WC gives Na6Li2HfO6 (P1) (remark: doubtful: it includes the strain energy of another functional's geometry) an energy of mixing from Li8HfO6 and Na8HfO6 in the R-3 structure of -0.681 meV/atom.